DFT results

FeNbRu2 [No. 123], (110) slab, slab thickness = 6.6 Å; PBEsol+DMFT; long-time d-shell moment in the paramagnet (maximum over sites): 2.655 Bohr magnetons; largest equal-time local magnetic moment of any d shell: 2.857 Bohr magnetons
Ag5Sr [No. 216]; HSE; near-Fermi-level density of states (DOS, window half-width ≈ 0.4 eV): 0.350 states/eV per atom
CuIn4 [C2/m], neutral Cu vacancy, 30-atom cell, In-rich; GGA-PBEsol; E_f: 0.41 eV
MoNb2W8 [No. 12], (001) slab, slab thickness = 13.7 Å; rev-vdW-DF2; electron work function: 4.12 eV
w-boron nitride [No. 186], Cr substitutional on B (Cr_B), site fraction 1/24; r²SCAN; lattice parameter a: 2.586 angstrom; lattice parameter c: 4.234 angstrom; ⟨dNN⟩ (dopant site, 4-fold coordination): 1.851 angstrom; atomic volume change ΔΩ/Ω0: 3.686 %
Pd3Se4 [No. 12]; GGA-PBEsol; bulk elastic modulus: 94 GPa
V4CuTe8 [F-43m], (001) surface, 10.7 Å film; r²SCAN; electron work function: 5.17 eV
Pt2Te3 [R-3c], neutral Pt vacancy, 30-atom cell; BEEF-vdW; near-Fermi-level density of states (DOS, window half-width ≈ 0.4 eV): 0.486 states/eV per atom
Ca2Ir3P4Rh [No. 21]; HSE12s; near-Fermi-level density of states (DOS, window half-width ≈ 0.4 eV): 0.288 states/eV per atom
monoclinic Y2O3 [C2/m], Si substituting for O (site 3 of 5), 1 in 27; HSE (remark: doubtful: the result may have an error that comes from the set-up or the analysis); ⟨dNN⟩ (dopant site, 4-fold coordination): 2.661 angstrom
AsSb4Te7 [No. 164], Ge substitutional on As (Ge_As), site fraction 1/4; HISS (remark: doubtful); near-Fermi-level density of states (DOS, window half-width ≈ 0.4 eV): 0.292 states/eV per atom
ordered Hf2.5Zr0.5CN2 [No. 164], neutral Hf-site vacancy (V_Hf) (site 1 of 3), simulation box of 36 atoms; r2SCAN-L; near-Fermi-level density of states (DOS, window half-width ≈ 0.4 eV): 0.189 states/eV per atom
WCo4NiSi9 [R3m], neutral Si vacancy (site 2 of 9), 45-atom cell, from the pure elements; r²SCAN; E_f: 2.46 eV
AgAl [C2/m], (100) surface, 8.2 Å film; GGA-PBEsol (remark: doubtful); near-Fermi-level density of states (DOS, window half-width ≈ 0.2 eV): 0.328 states/eV per atom
F7IPb4 [No. 63], neutral F-site vacancy (V_F) (11-fold site), simulation box of 24 atoms; HSE; theoretical maximum gap around the Fermi energy: 2.160 eV; theoretical ε(lowest unoccupied) − ε(highest occupied): 0.934 eV; total magnetic moment per cell: 1 Bohr magnetons; largest local magnetic moment (spin contribution): 0.076 Bohr magnetons
Ca3Sr2Zn2 [No. 2], neutral Sr on the Ca site (Sr_Ca) (3-fold site), simulation box of 35 atoms; r2SCAN+rVV10; near-Fermi-level density of states (DOS, window half-width ≈ 0.4 eV): 1.074 states/eV per atom
Ca2NSrZn [No. 123], neutral Zn-site vacancy (V_Zn), 30-atom host supercell, chemical potentials taken from the elemental phases; BEEF-vdW (remark: doubtful: it includes the strain energy of another functional's geometry); E_f: 0.71 eV
MnPt4Zn3 [Pmmm]; DFT-LDA (remark: doubtful: it includes the strain energy of another functional's geometry); formation enthalpy: -0.43 eV atom⁻¹
CsSbF4 [C2], Cl substituting for F (1-fold site), 1 in 16; SCAN+rVV10; theoretical maximum gap around the Fermi energy: 4.593 eV; theoretical ε(lowest unoccupied) − ε(highest occupied): 4.593 eV
AsCd6S2Se5Zn2 [No. 156], far configuration; GAM (remark: doubtful: the moment doesn't fit the electron count, so bands are partly filled on this k-mesh); total magnetic moment per cell: 1.557 Bohr magnetons; largest local magnetic moment (spin contribution): 0.206 Bohr magnetons
Ag2Au9Sn [No. 123], neutral Ag on the Au site (Ag_Au) (site 3 of 4), 24-atom host supercell, chemical potentials taken from the elemental phases; r²SCAN; E_f: -0.10 eV
MoPdTi2 [No. 123], W substitutional on Mo (W_Mo), site fraction 1/8; r²SCAN; near-Fermi-level density of states (DOS, window half-width ≈ 0.4 eV): 0.697 states/eV per atom
BrO2SrTl [No. 11]; HSE03; theoretical Eg^dir: 3.490 eV
AuBaBiPtSb [No. 11], (100) slab, slab thickness = 9.8 Å; GGA-PBEsol; near-Fermi-level density of states (DOS, window half-width ≈ 0.2 eV): 0.454 states/eV per atom
Au2BaBiIn [No. 119]; GGA-PBEsol; formation enthalpy: -0.53 eV atom⁻¹
Al4CoIr2Ni [No. 123], Fe substitutional on Ni (Fe_Ni), site fraction 1/4; DFT-LDA; near-Fermi-level density of states (DOS, window half-width ≈ 0.4 eV): 0.426 states/eV per atom; total magnetic moment per cell: 0.003 Bohr magnetons; largest local magnetic moment (spin contribution): 0.002 Bohr magnetons
LaCu2P2 [P-3m1], (11-20) surface, 7.9 Å film; GGA-PBEsol; near-Fermi-level density of states (DOS, window half-width ≈ 0.2 eV): 0.527 states/eV per atom
La2Te3MoO12 [Pnma]; HLE17; theoretical maximum gap around the Fermi energy: 2.735 eV; theoretical ε(lowest unoccupied) − ε(highest occupied): 2.735 eV
RaN2 [C2/c], (010) surface, 8.9 Å film; r²SCAN; average nearest-neighbour interatomic distance: 1.734 angstrom; vertical distance between the film's topmost and bottommost nuclei: 7.541 angstrom; separation of the closest pair of atoms: 1.199 angstrom
ordered PtS1.5Se0.5 [No. 10], 2D sheet, N = 2 layers; HSE06+D3; theoretical Eg^dir: 1.898 eV
N4Ta2Zn [No. 227], neutral N-site vacancy (V_N), simulation box of 28 atoms; vdW-DF-cx; theoretical maximum gap around the Fermi energy: 0.326 eV; theoretical ε(lowest unoccupied) − ε(highest occupied): 0.000 eV
Hf2Pt9Ta [No. 123], neutral Hf-site vacancy (V_Hf), 24-atom host supercell, chemical potentials taken from the elemental phases; SevenNet-0 (machine-learned potential); E_f: 4.26 eV